Computed values

| Formula | Symmetry | System | Functional | Remark | Result |
|---|---|---|---|---|---|
| an adlayer of PhEt on Ru(10-15) | - | 1.69 nm² cell, PhEt: ethylbenzene | rev-vdW-DF2 | - | work function at a coverage of 2.4 per nm² 3.40 eV; average net Bader charge on each adsorbate at 2.4 nm^-2 -0.46 e |
| gas-phase dissociation RhCp(PF3)⁺ → RhCp⁺ + PF3 | - | - | ωB97M-V//ωB97X-D3(BJ) | not checked against measurements | 0 K dissociation energy 1.53 eV |
| clean Ge(001)-2×1 with −3.0% in-plane biaxial strain | - | neutral P atom on Ge's site, 1.20 nm² surface cell | rev-vdW-DF2//r²SCAN+rVV10 | r2SCAN+rVV10 missed its lab check | energy change on moving the atom from the ninth to the sixth layer -0.13 eV |
| wurtzite AlN with Mg on 16.7% of the cation sites and Zr on 16.7% of the cation sites | - | stress-free, one quasi-random Al32Mg8Zr8N48 cell, single domain | HSE06 | not checked against measurements | piezoelectric coefficient e<sub>33</sub> 2.41 C/m2; piezoelectric coefficient e<sub>31</sub> -0.68 C/m2; piezoelectric coefficient e<sub>15</sub> -0.29 C/m2; e31,f -1.96 C/m2 |
| amorphous InGaZnO4 (cooled at 270 K/ps) | - | Ga atom (bonded to 5 O at 1.82 to 2.15 Å), defect-free, quenched sample 6 | HSE06 on r²SCAN geometries | such values missed their lab check; a learned potential made the glass | ⁷¹Ga QCC (C_Q) -18.1 MHz |
| thermal ALD of TiAl on Al-terminated γ-TiAl(110) using TiF<sub>4</sub> followed by AlH(CH<sub>3</sub>)<sub>2</sub> | - | doses: 10 Pa for 2 s then 100 Pa for 10 s, with 5 s purges | a mean-field microkinetic model on RPBE//rev-vdW-DF2 (worse than guessing on published processes) | this model missed its lab check; some by-products' volatility is assumed; saturation is unsure, as dense layers rebuild the surface; the cycles deposit an excess of the co-reactant's metal, with solid C favoured; the amount may depend on the film's assumed reach; the co-reactant alone keeps depositing its own metal | net per-cycle Al growth at 400 °C 250 atoms/nm²; net per-cycle Ti growth at 400 °C 0.00 atoms/nm² |
| (CH<sub>3</sub>)<sub>3</sub>CNH(ads) → (CH<sub>3</sub>)<sub>3</sub>CN(ads) + H(ads) on Si-terminated TaSi<sub>2</sub>(10-12) | - | - | harmonic transition-state theory on optB88-vdW//rev-vdW-DF2 | the same calculation in rev-vdW-DF2 missed its lab check on barriers | 200 °C forward rate constant, log10(k/s⁻¹) 2.6; 300 °C forward rate constant, log10(k/s⁻¹) 4.5; 400 °C forward rate constant, log10(k/s⁻¹) 5.8; log10 of the backward rate constant in site⁻¹ s⁻¹ at 300 °C and unit coverages 4.0 |
| AlN (wurtzite), Zn content 16.7% and Ti content 16.7% of cation sites | - | (0001) film, -1% biaxial strain, one Al<sub>32</sub>Zn<sub>8</sub>Ti<sub>8</sub>N<sub>48</sub> SQS, single-domain | r2SCAN | the same calculation in r2SCAN+rVV10 missed its lab check | d<sub>33</sub>,f along the film normal 3.91 pm/V |
| gaseous ZrHCl3⁻ | - | doublet, anion of: trichlorohydridozirconium | ωB97X-D3(BJ) | - | lowest Hirshfeld spin population on a single Cl atom 0.03; most positive spin population of an individual chlorine atom from Hirshfeld analysis 0.05 |
| the gas-phase reaction Ag(OMe) → Ag + OMe | - | - | a collision-limit estimate on CCSD(T)//PBE0-D3(BJ) | not checked against measurements | log10 of an upper bound on the high-pressure rate constant in s⁻¹ at 200 °C -3.7; log10 of an upper bound on the high-pressure rate constant in s⁻¹ at 300 °C -0.3; log10 of an upper bound on the high-pressure rate constant in s⁻¹ at 400 °C 2.1 |
| Mo(110) surface with a 1/2 ML (2×1) oxygen overlayer in threefold sites | - | F atom (bonded to W, and to Mo of the surface; one of 2 alike) of intact adsorbed WF6, surface coverage 0.89 nm⁻² | r²SCAN ΔSCF on r²SCAN+rVV10 geometries | not checked against measurements | F 1s BE shift (after adding the work function of the surface without adsorbates, reference: F attached to W in WF<sub>6</sub> vapor) -3.90 eV; initial-state contribution to the fluorine 1s chemical shift from fluorine bonded to tungsten in WF<sub>6</sub> vapour, corrected by adding the adsorbate-free substrate's work function -1.17 eV; F 1s core-level shift minus its initial-state part, both relative to F bonded to W in gas-phase WF<sub>6</sub> and with the adsorbate-free surface work function added -2.73 eV |
| the reaction Al(acac)Cl2* → Al(acac)Cl* + Cl* on Al/Ni-terminated NiAl(110) | - | acac: acetylacetonate | r²SCAN+rVV10//rev-vdW-DF2 | this method puts whole depositions too far uphill | ΔE<sub>r</sub> (each adsorbed species calculated separately) -0.20 eV |
| Si DB with three O nearest neighbours near the interface of SiO<sub>2</sub>/4H-SiC, polar faces | - | 4.6 Å into the amorphous SiO2 from interface 1, the Si face, (0001), of 4H-SiC against SiO2, total charge 0, reaction: Si• + NH3 → Si-NH2 + H | r²SCAN+rVV10 + transition-state theory with a kT/h prefactor | one path at one site in one model; the bonds that change differ from those named; not checked against measurements | log10(k<sub>rev</sub>/s⁻¹) with zero-point energy correction at 125 °C 7.3; log10(k<sub>rev</sub>/s⁻¹) with zero-point energy correction at 400 °C 9.8 |
| butanal adsorbed on W(110), with half a layer of O in threefold hollows (2×1) | - | non-dissociative adsorption, θ = 0.88 nm⁻² | rev-vdW-DF2 | - | closest bonding distance of adsorbate O to surface W 2.07 Å |
| zinc-blende GaP | F-43m | interstitial P, in its lowest form at each charge | DD-r²SCAN | not checked against measurements | lowest principal value of the force dipole tensor at defect charge q = 0 (positive when it dilates the crystal) 5.5 eV; P<sub>2</sub> (q = 0), elastic dipole tensor eigenvalue with P<sub>1</sub> ≤ P<sub>2</sub> ≤ P<sub>3</sub> (positive for expansion) 9.5 eV; largest eigenvalue of the defect force-dipole tensor at charge 0 (positive when the defect expands the lattice) 22.6 eV |
| H/Si(110) at a coverage of one H on every top-layer Si atom | - | etch step (*Si)(*SiH)2SiH + HBr(g) → (*Si)(*SiH)2SiBr + H2(g) (HBr replacing H), 1.25 nm² surface cell | rev-vdW-DF2//r²SCAN+rVV10 | r2SCAN+rVV10 missed its lab check on barriers | energy barrier from the adsorbed reactants to the transition state 1.11 eV; transition-state energy relative to the separated reactants 0.97 eV; reverse barrier height measured from the adsorbed product state 1.13 eV |